Computed values

Calculations on a surface O atom (bonded to 2 Ru, and to C of the adsorbate; 0.4 Å above the adsorbate-free surface's top heavy atom) beside intact adsorbed CpH on O(2×2)/Ru(0001) surface with hcp-site O at 1/4 ML coverage (coverage = 0.99/nm2) with PBEsol ΔSCF on r2SCAN+rVV10 geometries (remark: its lab check passed, but had no case like this; a bond of the surface opens) yield a core-level O 1s binding energy (from the Fermi level, calibrated to one measured line) of 530.89 eV.
Calculations on an O atom (in C10H26MoN3O; bonded to H and Mo; accepting 2 H bonds from O, donating an H bond to O) of the adsorbed product of the step O-Mo(NtBu)2(NMe2)* + H2O → O-Mo(NtBu)(NHtBu)(NMe2)(OH)* (earlier: Mo(NtBu)2(NMe2)2 binds at O-H and loses NMe2 as HNMe2) on (101) face of alpha-cristobalite SiO2 carrying 4.9 hydroxyls per square nanometre as single silanols (coverage = 0.61/nm2) with PBEsol ΔSCF on r2SCAN+rVV10 geometries (remark: its lab check passed, but had no case like this; the product may have lower forms) yield a core-level O 1s binding energy (from the vacuum level of the adsorbate-free surface, calibrated to one measured line) of 536.51 eV and a core-level O 1s binding-energy shift (relative to the substrate's own line) of -1.43 eV.
With RPBE ΔSCF on r2SCAN+rVV10 geometries, we obtain for an O atom (in OH; bonded to H, and to 2 Al of the surface) of the adsorbed product of the step H2O → OH* + H* (H2O dissociates at a bond to H) on clean Al(111) surface (coverage = 0.91/nm2) (remark: its lab check passed, but had no case like this; the product may have lower forms) a core-level O 1s binding energy (from the Fermi level, calibrated to one measured line) of 531.92 eV.
Calculations on an O atom (bonded to C and Si, and to Ta of the surface; O-C 1.44 Å, O-Si 1.70 Å, O-surface Ta 2.23 Å) of intact adsorbed Si(OEt)4 on distorted cubic TaN(100) without adsorbates (coverage = 0.65/nm2) with PBEsol ΔSCF on r2SCAN+rVV10 geometries (remark: its lab check passed, but had no case like this; the thin slab distorts; the surface is metastable, as it has a lower form; the slab is probably too thin, so it may be 0.4 eV off; the hole is probably overscreened in this small cell) yield a core-level O 1s binding energy (from the Fermi level, calibrated to one measured line) of 533.90 eV.
With HSE06 ΔSCF on r2SCAN+rVV10 geometries, we obtain for an O atom (bonded to H and C; donating an H bond to O) of intact adsorbed hexafluoroacetylacetone (enol) on fluorinated monoclinic HfO2(001), with 7.6 bridging F per nm² (coverage 0.95 per nm²) (remark: its lab check passed, but had no case like this; one of several forms of this termination; the surface is metastable, as it has a lower form; at best metastable, as a reacted form is lower) a core-level O 1s binding energy (from the vacuum level of the adsorbate-free surface, calibrated to one measured line) of 539.17 eV and a core-level O 1s binding-energy shift (relative to the substrate's own line) of 2.69 eV.
Calculations on a surface O atom (bonded to 2 Zr, and to C of the adsorbate; level with the adsorbate-free surface's top heavy atom) beside intact adsorbed dicobalt hexacarbonyl tert-butylacetylene on bare monoclinic ZrO2(-111) (coverage 0.75 per nm²) with r2SCAN ΔSCF on r2SCAN+rVV10 geometries (remark: its lab check passed, but had no case like this; at best metastable, as a reacted form is lower; less sure, as electrons probably drifted into a level that the hole pulls down) yield a core-level O 1s binding energy (from the vacuum level of the adsorbate-free surface, calibrated to one measured line) of 536.41 eV, a core-level O 1s binding-energy shift (relative to the substrate's own line) of 1.26 eV and a final-state (screening) part of the O 1s shift (relative to the substrate's own line) of 0.55 eV.
With r2SCAN ΔSCF on r2SCAN+rVV10 geometries, we obtain for an O atom (in C4H10AlO; bonded to C and Al, and to Al of the surface) of the adsorbed product of the step O-H* + AlMe2(OiPr) → O-AlMe(OiPr)* + CH4 on chlorinated alpha-Al2O3 (0001) with 5.1 terminal Cl per nm² plus 5.1 bridging OH per nm² (coverage = 0.73/nm2) (remark: its lab check passed, but had no case like this; the product may have lower forms) a core-level O 1s binding energy (from the vacuum level of the adsorbate-free surface, calibrated to one measured line) of 538.68 eV, a core-level O 1s binding-energy shift (relative to the substrate's own line) of 0.55 eV, an initial-state part of the O 1s shift (relative to the substrate's own line) of 0.50 eV and a final-state (screening) part of the O 1s shift (relative to the substrate's own line) of 0.05 eV.
With HSE06 ΔSCF on r2SCAN+rVV10 geometries, we obtain for a surface O atom (bonded to H and Ti, and to Ti of the adsorbate; 0.3 Å above the adsorbate-free surface's top heavy atom) beside the adsorbed product of the step O-H* + TiI4 → O-TiI3* + HI on TiO2(001) (anatase, hydroxylated, terminal OH at 4.7 nm⁻²) (coverage = 0.78/nm2) (remark: its lab check passed, but had no case like this; the real surface's full reconstruction is left out; the product may have lower forms) a core-level O 1s binding energy (from the vacuum level of the adsorbate-free surface, calibrated to one measured line) of 537.28 eV and a core-level O 1s binding-energy shift (relative to the substrate's own line) of 1.52 eV.